We ran HSEsol on Ta₂AuMg [P4/mmm, No. 123] (at the lattice parameters of Ta₂AuAl) and found that its calculated band gap is 0.00 eV.

When TiSnPtSe₆ [P312, No. 149] is calculated with HSE03, the calculated band gap is 0.65 eV.

When Eu₄STe₃ [C2/m, No. 12] is calculated with MACE-MPA-0 (machine-learned potential) (remark: without LO-TO splitting), the highest zone-center phonon is 170 cm⁻¹.

We ran HSE12s+SOC on ZrZnPb2 [P4/mmm] (at 1.5 GPa) and found that its volume is 22.5 Å³ per atom.

When B₂CSe [I4̄2d, No. 122] is calculated with LMBJ, the electron effective mass is 0.35 electron masses.

When TaNbBi₂ [Pmm2, No. 25] is calculated with DFT (r2SCAN) (remark: without LO-TO splitting), the highest zone-center phonon is 207 cm⁻¹.

We ran DFT (r2SCAN) on Hf₂MoPd [Fm3̄m, No. 225] and found that its volume is 17.8 Å³ per atom.

We ran GFN1-xTB (tight binding) on zinc-blende SiGe [F-43m] (+1.5% biaxial strain in the (111) plane) and found that its volume is 23.6 Å³ per atom.

When Ta₂Nb₇ [C2/m, No. 12] is calculated with DFT-PBEsol, the density of states within about 0.2 eV of the Fermi level is 1.448 states/eV per atom.

When BaRuAs [P4/nmm, No. 129] is calculated with hybrid DFT (HSE06), the lowest optical phonon at the zone centre (negative if imaginary) is 62.99 cm⁻¹.

When Ge₅SSe₂Te₂ [R3m, No. 160] is calculated with MACE-MPA-0 (machine-learned potential) (remark: without LO-TO splitting), the highest zone-center phonon is 198 cm⁻¹.

When Y₃IrNi₂ [P4/mmm, No. 123] is calculated with BEEF-vdW (remark: doubtful), the density of states within about 0.2 eV of the Fermi level is 0.617 states/eV per atom.